First-principles data

According to r2SCAN+rVV10, the reaction Ta-N + CH3OH → Ta-OCH3 + H-N of one molecule with one Ta-N bond in amorphous phase of Ta<sub>3</sub>N<sub>5</sub> (at a single 1.98 Å bond chosen for a low-lying transition state, where the attacked Ta has 5 N neighbours and the leaving N has 3 Ta neighbours at 95° and 159° to that bond, before the molecule comes in) (remark: a learned potential made the glass) has a net atomic charge on the attacked Ta (Bader) of 2.49 e and a net atomic charge of the leaving N from Bader analysis of -1.54 e.